DFT results

With HSE06, we obtain for F on O's site next to Mg on Al's site in α-Al2O3 in R-3c (charge +1, spin 1/2, about C1 symmetry, nucleus: O with 3 Al at 1.88 to 2.08 Å and 1 Mg at 2.22 Å, with the most spin) (remark: HSE06, which gave the structure, may spread the hole too far) a smallest-magnitude principal value of the ¹⁷O hyperfine tensor of 59.4 MHz, a ¹⁷O principal hyperfine coupling constant (middle by magnitude) of 59.8 MHz, an oxygen-17 hyperfine interaction tensor eigenvalue farthest from zero of -269 MHz and a core-polarization contribution to the ¹⁷O isotropic hyperfine coupling constant of 92.0 MHz.
Calculations on the gas-phase oxygen transfer NbHCp2 + N2O → NbH(O)Cp2 + N2 with ωB97M-V//ωB97X-D3(BJ) yield an Eckart tunneling coefficient of the highest-lying TS along the singlet reaction path at 100 °C of 1, an Eckart tunneling coefficient of the highest-lying TS along the singlet reaction path at 200 °C of 1, an Eckart tunneling coefficient of the highest-lying TS along the singlet reaction path at 300 °C of 1 and an Eckart tunneling coefficient of the highest-lying TS along the singlet reaction path at 400 °C of 1.
Calculations on N(CH3)2* → CH3NCH2* + H* on the Ni/Si-terminated NiSi(010) surface (lattice parameters b < a < c) with harmonic transition-state theory on optB88-vdW//rev-vdW-DF2 (remark: the same calculation in rev-vdW-DF2 missed its lab check on barriers; the barrier may be too low, as DFT didn't follow the whole path) yield a log10 k_fwd (s⁻¹) at 200 °C of 6.6, a log10 k_fwd (s⁻¹) at 300 °C of 7.8, a log10 k_fwd (s⁻¹) at 400 °C of 8.6 and a log10 of the reverse rate constant in s⁻¹ at 300 °C, per site at unit coverages of 3.2.
With LDA, we obtain for polar Pca2₁ HfO2 with cation-site fractions of 6.25% La and 6.25% Ta ((001) film, in-plane biaxial strain +2%, a single quasi-random Hf28La2Ta2O64 configuration, best (lowest) unconstrained path found for reversing P in 32 f.u.) (remark: not checked against measurements; the path passes a structure below both polar states) a barrier height for polarization switching of 19.9 meV per formula unit.
With DD-PBE0, we obtain for interstitial F in non-crystalline InGaZnO4 (site where it relaxes to a fluoride ion in the -1 charge state, d(F–Zn) = 1.98, 2.10, 2.28 Å, EF = EC, μ_F = ½E(F2)) (remark: a learned potential made the glass; not checked against measurements; one site in one model) a defect formation energy, q = -1 of -3.93 eV.
With PBEsol, we obtain for the band of the antisymmetric B-Cl stretch of Cl bonded to B (mixed with the skeletal bend at B bonded to two Cl and O; one mode per cell) at the reacting site after the step O-H* + BCl3 → O-BCl2* + HCl on α-cristobalite SiO2(101) with 4.9 single silanols per nm² (1.6 nm² cell) (remark: such values missed their lab check in r2SCAN+rVV10; the product may have lower forms) a harmonic frequency of 922 cm⁻¹.
With r2SCAN, we obtain for the perfect screw dislocation in GaAs in F-43m (Burgers vector 1/2⟨110⟩, line along ⟨110⟩, lowest core structure found, dipole array with cores 20 Å apart) (remark: not checked against measurements) a prelogarithmic energy factor of 0.358 eV/Å and an excess volume per unit length of dislocation line of 3.2 Å³/Å.
Calculations on the Sc(Zr)–C(O) center in m-zirconium oxide (charge +1, spin 1, on the O site with 3 Zr at a mean 2.09 Å, about C1 symmetry, nucleus: C with 1 O at 1.31 Å, 1 Sc at 2.37 Å and 3 Zr at 2.37 to 2.83 Å, part of the defect and with the most spin) with HSE06 yield an A_iso(¹³C) of 54.7 MHz, a b(¹³C) (where A∥ = a + 2b) of -30.6 MHz, a N↑ − N↓ in the atom's Voronoi cell of 1.196 electrons, a s-orbital spin population in the atom's PAW sphere of 0.036 electrons and a local p-channel spin population (PAW-sphere projection) of 0.605 electrons.
Calculations on intergranular diffusion of Pt along the Σ5 (210)[001] symmetrical tilt boundary in fcc Ir with PBEsol (remark: the same calculation in r2SCAN missed its lab check) yield a Q = E_f + Em along [001] (E_f = 0 if no defect must form) of 3.19 eV, a Q = E_f + Em along [1-20] (E_f = 0 if no defect must form) of 3.36 eV, an activation energy difference relative to bulk diffusion, along the easiest direction of -1.34 eV and a minimum Qgb plus segregation energy, relative to lattice diffusion of -1.82 eV.
Calculations on N(i) in ordered Hf0.5Zr0.5O2 in Pc, #7 (net magnetization 1 μB (q = +4), 0 μB (q = +3), metastable geometry for q = +4) with HSE06 (remark: one charge is never the lowest (negative U); the host itself traps this carrier about as well) yield an E(+4/+3) - E_VBM of 0.18 eV and an E_CBM - E(+4/+3) of 5.44 eV.
With DD-PBE0 on HSE06 geometries, we obtain for the Te(Si)–Se(Si) center in diamond cubic silicon (charge +1, spin 1/2, about C3v symmetry, nucleus: Si with 4 Si at 2.34 to 2.36 Å, 5.79 Å from the atom with the most spin, mean of 3 alike) (remark: probably depends on the cell's size; sensitive to the k-mesh; the isotropic part lacks core polarization) an isotropic ²⁹Si hyperfine parameter A_iso of -15.1 MHz and an anisotropic part b of the silicon-29 hyperfine interaction (where A∥ = a + 2b) of -0.44 MHz.
Calculations on the Si(Hf)–C(O) center in monoclinic hafnium dioxide in P2_1/c, #14 (O sublattice position coordinated by 4 Hf atoms, mean separation 2.20 Å, total spin magnetization 0 μB (charge state 0), 1 μB (charge state -1)) with HSE06 (remark: it has rearranged away from the named sites; one charge is never the lowest (negative U); a lower electronic state was found; such values missed their lab check) yield an energy released on relaxing charge state 0 from the equilibrium geometry of charge state -1 to its own of 2.07 eV.
With HSE06 ΔSCF on r²SCAN geometries, we obtain for an In atom (with a share of the trapped electrons; neighbours O at 2.11, 2.13 and 2.18 Å; nearest metal In at 2.88 Å; 3.01 Å from the defect) at interstitial H (charge -1; as a hydroxyl; nearest metals Ga at 2.6 Å, In at 2.7 Å, In at 2.8 Å, In at 3.0 Å and In at 3.4 Å) in amorphous In-Ga-Zn-O (In:Ga:Zn = 3:2:1) (remark: not checked against measurements; a learned potential made the glass; it may ionize in a larger cell; metals trap two of the electrons, and in HSE06 such forms are almost never as stable as charge +1; without the cell's charged background, about 0.2 eV higher per unit of positive charge) an EB(In 3d) − ⟨EB(In 3d, defect-free film)⟩ of -0.98 eV.
With harmonic transition-state theory on rev-vdW-DF2, we obtain for the reaction Ru(chd)(CO)3* → Ru(chd)(CO)2* + CO* on Ru(10-15) precovered with 5.9 CO per nm² (1.69 nm² cell, chd: 1,3-cyclohexadiene) (remark: this method missed its lab check on clean surfaces' barriers; any barrier to entering the layer is left out; may be too fast, as any rise to the separated fragments isn't counted) a log10(sr) at 300 °C, with sr the reactive sticking coefficient without blocking by the layer of 0.0.
Calculations on Li(Cd) in zinc blende cadmium telluride with r²SCAN+rVV10 with HSE06 band edges (remark: this method missed its lab check) yield a highest thermodynamically stable charge state of 0.00 e and a lowest stable charge state of -1 e.
With RPBE on rescaled r²SCAN geometries, we obtain for a freestanding 0.43-nm-thick (10-11)-oriented thin film of TaSi2 (tantalum disilicide) in P6_222, #180 (11 atomic planes, both surfaces truncated at the Si plane 0.67 Å above the next Si plane, current in the [1-210] direction at 300 K) (remark: not checked against measurements; functionals differ widely on its moments) a ballistic electrical conductance per unit transverse length of 1.70 G₀/nm, a ballistic conductance per unit cross-sectional area of 0.305 ×10¹⁵ S/m², a ballistic conductance per area normalized to the bulk value of 0.825, a conductivity ratio σ/σ_bulk assuming equal, constant relaxation times of 0.476 and a majority-spin ballistic conductance fraction G_maj/(G_maj + G_min) of 50 %.
Calculations on a Si atom (bonded to 4 C) of intact adsorbed SiMe4 on clean (0001) surface of β-Si3N4 (adsorbate coverage of 0.67 per nm²) with PBEsol ΔSCF on r²SCAN+rVV10 geometries (remark: not checked against measurements; the surface is metastable, as it has a lower form; at best metastable, as a reacted form is lower) yield a core-level Si 2p3/2 binding-energy shift (relative to Si bonded to 4 C in gaseous SiMe4) of 0.89 eV.
Calculations on an O atom (neighbours Ga at 1.91 Å (which has 3 O), In at 2.10 Å (5 O), In at 2.14 Å (6 O); 2.6 Å from the defect) at an O vacancy with one H 2.2 Å away (charge 0; as H on metal; the missing O was bonded to 3 Ga; the metals nearest to the vacant site are Ga at 1.6 Å, Ga at 1.7 Å, Ga at 2.4 Å, Ga at 3.7 Å and Ga at 3.7 Å) in amorphous In-Ga-Zn-O (In:Ga:Zn = 1:4:1) with HSE06 on r²SCAN geometries (remark: a learned potential made the glass; this form is never the stable one in HSE06) yield a s-orbital spin population in the atom's PAW sphere of 0.000 electrons and a l = 1 projected spin population in the atom's PAW augmentation sphere of 0.016 electrons.
With DD-PBE0 on HSE06 geometries, we obtain for Fe on Ga's site next to interstitial Li in β-Ga2O3 in C2/m (charge +1, spin 5/2, on the Ga site with 6 O at a mean 2.00 Å, about C1 symmetry, nucleus: Ga with 4 O at 1.83 to 1.86 Å, 3.3 Å from the atom with the most spin) an e²qQ/h for ⁶⁹Ga of 13.3 MHz and a N↑ − N↓ in the atom's Voronoi cell of 0.006 electrons.
Calculations on the reaction Si3H8* → SiH3SiH2* + SiH3* on Co/Si-terminated CoSi(100) precovered with 3.2 Me-amd per nm² (1.56 nm² cell, Me-amd: N,N'-dimethylacetamidinate) with harmonic transition-state theory on RPBE//rev-vdW-DF2 (remark: it may split as it lands; the layer has a lower arrangement that the search missed; the barrier may be far too high, as the path may not begin at the reactant's lowest pose; the barrier may be too low, as DFT didn't follow the whole path; the reactant is unbound in this method, so this means little) yield a log10 k_fwd (s⁻¹) at 200 °C of -25.0, a log10 k_fwd (s⁻¹) at 300 °C of -18.9 and a log10 k_fwd (s⁻¹) at 400 °C of -14.5.
With r2SCAN, we obtain for C on P's site next to Cd on In's site in zinc-blende InP in F-43m (charge -1, C3v symmetry, local vibrational mode: the 2nd highest of 2) (remark: may depend on the cell's size and k-points; may lie within the host's longitudinal optical band) a fractional contribution of the defect's carbon atom to the kinetic energy of the mode of 0.46 and a vibration angle of the defect's C atom from a ⟨111⟩ direction of 0 deg.
Calculations on CCCCC(a) → CCCC(a) + C(a), CoAl(110), Al/Co termination with r²SCAN+rVV10//rev-vdW-DF2 (remark: not checked against measurements; the slab's lower magnetic state isn't used) yield a ΔE of reaction with adsorbates at infinite separation of -0.61 eV.
With r²SCAN ΔSCF, we obtain for the N(O)–B(Mg) center in periclase (magnesia) (charge 0, atom: Mg with 5 O at 2.02 to 2.17 Å, 1 N at 2.12 Å and 1 B at 2.35 Å, 2.1 Å from the defect) (remark: such values missed their lab check, which had only other elements; the frozen core may make Mg's shifts 10 to 20% too large) a ΔEB(Mg 2p) relative to the perfect crystal of -0.07 eV, a Mg 2p initial-state CLS vs. defect-free bulk of 0.03 eV and a final-state relaxation contribution to the Mg 2p BE shift from the perfect-lattice value of -0.10 eV.
With r2SCAN, we obtain for an O atom (bonded to 1 Ga and 2 Zn; 3.33 Å from the defect) at an O vacancy holding one H (charge +1; as H on metal; the missing O was bonded to 1 Ga and 3 Zn; nearest metals Zn at 1.9 Å, Zn at 1.9 Å, Ga at 2.0 Å, Zn at 2.4 Å and Zn at 3.7 Å) in amorphous GaZnO_x (Ga/Zn = 1/1) (remark: such values missed their lab check; a learned potential made the glass) a ¹⁷O quadrupole coupling constant (C_Q) of 5.34 MHz and a quadrupolar asymmetry of 0.35.